Simulation summary

We ran r2SCAN on Ca₃Rh(CN)₃ (#176) and found that its max. phonon frequency is 1814 1/cm, its average phonon frequency is 434 1/cm, its Debye temperature θD from the average phonon frequency is 833 K, its largest frequency gap in the phonon band structure is 1108 1/cm, its zero-point energy correction is 80.7 meV atom⁻¹ and its specific heat at constant volume at 298 K is 0.618 J g⁻¹ K⁻¹.
When epsilon-Cu₃Sn (#59) is calculated with r2SCAN, the max. phonon frequency is 219 1/cm, the average phonon frequency is 132 1/cm, the Debye temperature θD from the average phonon frequency is 254 K, the largest frequency gap in the phonon band structure is 0 1/cm, the zero-point energy correction is 24.6 meV atom⁻¹ and the specific heat at constant volume at 298 K is 0.311 J g⁻¹ K⁻¹.
We ran r2SCAN+U on barium iron niobate (#225) and found that its max. phonon frequency is 771 1/cm, its average phonon frequency is 298 1/cm, its Debye temperature θD from the average phonon frequency is 572 K, its largest frequency gap in the phonon band structure is 139 1/cm, its zero-point energy correction is 55.5 meV atom⁻¹ and its specific heat at constant volume at 298 K is 0.395 J g⁻¹ K⁻¹.
When Y9In3N2 (P-3m1) is calculated with r2SCAN, the max. phonon frequency is 396 1/cm, the average phonon frequency is 155 1/cm, the Debye temperature θD from the average phonon frequency is 298 K, the largest frequency gap in the phonon band structure is 113 1/cm, the zero-point energy correction is 28.9 meV atom⁻¹ and the specific heat at constant volume at 298 K is 0.280 J g⁻¹ K⁻¹.